Q: What does r²SCAN give for F bound to the Ta vacancy in Ta5N6 (P63/mcm) (lowest-energy Ta site, F coordinated by 2 Ta and 4 N) (remark: the real crystal is probably full of vacancies, unlike this ideal one)?
A: The nearest F–Ta separation is 2.01 Å, the nearest F–N separation is 2.31 Å and the off-center displacement of F from the vacancy at the nearest ideal Ta site is 1.09 Å.